Simulation summary

At the PBEsol level, a neutral Ga-on-In antisite (site 1 of 2) in In2Ga2AlAs5 (R3m) (40-atom cell) shows an avg. 1NN radial relaxation around the defect (+ outward, − inward) of -0.128 Å and a largest host-atom relaxation distance of 0.165 Å. At the r2SCAN level, a neutral In vacancy defect in antiperovskite InLa3N (Pm-3m) (40-atom cell) shows an avg. 1NN radial relaxation around the defect (+ outward, − inward) of 0.077 Å and a largest host-atom relaxation distance of 0.077 Å.